AgAu₅In₂ (Pbam) by r²SCAN -> states at the Fermi level 0.29 per eV per atom
Hf3Al2N (P4132) by r²SCAN -> states at the Fermi level 0.57 per eV per atom
La₅Pt₂In (I4/mcm) by r²SCAN -> states at the Fermi level 0.88 per eV per atom
HfNiAs (P6̄m2) by r²SCAN -> states at the Fermi level 0.59 per eV per atom